Sc2Al3SiGe in P-1, P-1 order with 100% unlike pairs
functional: SevenNet-l3i5 (machine-learned potential)
Hill-averaged shear modulus GH: 36.28 GPa
E_Hill: 95.40 GPa
frequency of the highest optical mode at Γ in the computed cell: 357.5 1/cm
energy per atom referenced to the Cm atomic arrangement: -0.035 meV/atom
Poisson's ratio (Hill): 0.315
longitudinal sound velocity vl (polycrystalline): 6.047 km/s

MgY₂Cu₂ in No. 127
functional: r²SCAN-L
DOS near EF (about ±0.2 eV): 1.049 states/eV per atom

Na₃TeF in No. 221
functional: WC
hole conductivity effective mass (directional harmonic mean): 0.791 m₀

Cu₂HgGeS₄ in No. 31, 12 GPa
functional: DFT (r2SCAN)
median optical transition energy: 5.057 eV

NaAlTe2 in I-42d
functional: DFT (LDA)
lowest Γ-point phonon frequency excluding acoustic modes (imaginary reported as negative): 33.17 1/cm

WSnS₂Se₂ in No. 160, 3 GPa
functional: r²SCAN+D3(BJ)
volume strain εV: -6.250 %

V5NiGe4 in Pm
functional: DFT (PBEsol)
density ρ: 6.790 g/cc
⟨dNN⟩: 2.397 Å
lattice parameter a: 4.969 Å
length of lattice vector b: 4.163 Å
cell parameter along the c axis: 7.141 Å
angle between the a and c axes of the conventional cell: 91.16 °

In₂GaSb₃ in No. 12
functional: PET-OMat-S (machine-learned potential)
E_form: 0.0 eV atom⁻¹

BaSrHfS₄ in No. 63
functional: DFT (r2SCAN)
mean atomic volume: 27 A^3/atom

Pt₂NiAg₃ in No. 12, in the Pt₂NiCu₃ lattice
functional: TASK
DOS near EF (about ±0.2 eV): 0.437 states/eV per atom

LiBa₂Fe₂N₃ in No. 15
functional: hybrid DFT (HSE06)
E_form: -0.6 eV atom⁻¹

TiTaFeNi in No. 216
functional: BLYP
magnetization M: 0.1 μB/atom

CuInBr₄ in No. 82
functional: AM05
calculated VBM–CBM gap: 1.3 eV

Y₃InS₆ in No. 36
functional: DFT (r2SCAN)
calculated VBM–CBM gap: 2.5 eV

Y₂CoNi₄Ge₃ in No. 115
functional: PET-OMat-S (machine-learned potential)
single-crystal elastic constant C44: 55.43 GPa
Poisson's ratio (Hill): 0.353
longitudinal sound velocity vl (polycrystalline): 4.947 km/s
polycrystalline shear wave velocity: 2.360 km/s
Debye temperature (elastic): 316.0 K

ZrTa₃Ge₂ in No. 42
functional: PET-OMAD-S (machine-learned potential)
remark: without LO-TO splitting
highest Γ-point phonon frequency: 296 1/cm

BeZn₆Te₇ in No. 146
functional: HSEsol
calculated VBM–CBM gap: 2.5 eV

C5H12Cl2N2Pd in P212121
functional: hybrid DFT (HSE06)
electron band mass: 3.82 m₀

Zr₆RuS in No. 2
functional: hybrid DFT (HSE06)
E_form: -0.6 eV atom⁻¹

B₄NP₂Sb in No. 156
functional: PET-OMat-S (machine-learned potential)
single-crystal elastic constant C11: -370.4 GPa
single-crystal elastic constant C12: 713.1 GPa
single-crystal elastic constant C13: 57.64 GPa
single-crystal elastic constant C33: 395.7 GPa
single-crystal elastic constant C44: 5.70 GPa

ZnGeF₆ in No. 163
functional: HSE06+BSE
ground-state direct-exciton binding energy: 1.481 eV
R at 589 nm: 4.879 %
real part of the complex refractive index at 589 nm: 1.567

D019 Ni₃Sn
functional: DFT (r2SCAN)
lattice parameter a: 5.250 Å
cell parameter along the c axis: 4.210 Å
density ρ: 9.741 g/cc
⟨dNN⟩: 2.541 Å
smallest first-neighbour distance of nickel: 2.512 Å
longest Ni bond length in the first coordination shell: 2.738 Å
observed: a = 5.3 Å (LT, Mg3Cd type, XRD)

MgHgPb2As4 in I-4, on the lattice of MgHgSn2As4
functional: MACE-MPA-0 (machine-learned potential)
B0: 57 GPa

C₂Cl₁₆Si₆ in No. 2, 3 GPa
functional: HSE06+D3(BJ)
remark: without LO-TO splitting
highest Γ-point phonon frequency: 928 1/cm

YCoGa₅ in No. 123, +2.25% biaxial strain in (001), no Poisson relaxation
functional: DFT (PBEsol)
DOS near EF (about ±0.2 eV): 0.295 states/eV per atom
total energy per atom referenced to zero strain: 10.75 meV/atom
mean in-plane normal stress in the tension-positive convention: 4.665 GPa

CoAgAl₂ in No. 225, 10 GPa
functional: AM05
DOS near EF (about ±0.2 eV): 0.533 states/eV per atom
mean carrier speed at the Fermi energy: 5.533 10⁵ m/s

CsSrH₃ in No. 221, +2% strain applied along the [001] axis
functional: GW (G₀W₀@PBE)
calculated VBM–CBM gap: 4.9 eV

CsMg₄SbP₂ in No. 123
functional: hybrid DFT (HSE06)
mean atomic volume: 28 A^3/atom

GeH₃Cl in No. 36, 2 GPa
functional: GLLB-SC
calculated smallest direct gap: 7.604 eV

ZnGeSb in No. 164
functional: hybrid DFT (HSE06)
remark: doubtful: it includes the strain energy of another functional's geometry
E_form: 0.1 eV atom⁻¹

Pt₇Pd₂ in No. 162
functional: PET-OMat-S (machine-learned potential)
lowest Γ-point phonon frequency excluding acoustic modes (imaginary reported as negative): 62.57 1/cm

Ti5Ta in P-62m, -2.4% uniaxial strain along [0001]
functional: DFT (r2SCAN)
mean atomic volume: 17 A^3/atom